Q: What does r2SCAN+SOC give for Ba2CaSbBr2Cl (P4/mmm, #123)?
A: The harmonic mean of the directional hole effective masses is 0.302 m_0.

Q: What does HSE06 hybrid DFT give for Y2ZrZn3 (C2/m, #12)?
A: The computed band gap Eg is 0.00 eV.

Q: What does rev-vdW-DF2 give for CsSnSe3 (P-1, #2)?
A: The computed smallest direct gap is 1.298 eV.

Q: What does DFT-LDA give for InGa3P3Sb (P3m1, #156)?
A: The K0 is 71 GPa.